According to r2SCAN, LaGaSn2 (P4/mmm) has an absorptive part of the interband relative permittivity at 0.5 eV of 126, an absorptive part of the interband relative permittivity at 0.75 eV of 82, an absorptive part of the interband relative permittivity at 1 eV of 54, an absorptive part of the interband relative permittivity at 1.25 eV of 46, an absorptive part of the interband relative permittivity at 1.5 eV of 36 and an absorptive part of the interband relative permittivity at 2 eV of 22.

At the r2SCAN+rVV10 level, rhombohedral Na3Y3PaSe8 (R-3m, rhombohedral) shows a computed minimum direct band gap of 0.64 eV and a computed E_g (with SOC) of 0.49 eV.

According to r2SCAN shifted to the HSE06 gap, Na2YCuF8 (P-1) has a threshold energy for direct absorption of 1 per micrometer of 3.83 eV, a computed onset energy in excess of the band gap E_g of 0.17 eV, a threshold energy for direct absorption of 10 per micrometer of 4.09 eV, an α_dir(589 nm) of 0.00 per μm and an ideal solar cell efficiency for a 0.5 μm thick absorber with direct absorption only of 0.3 %.

At the r2SCAN level, orthorhombic CaPt2Ga4 (Pnma, orthorhombic) shows a maximum ρλ over the transport axes of 41.4 ×10⁻¹⁶ Ω m².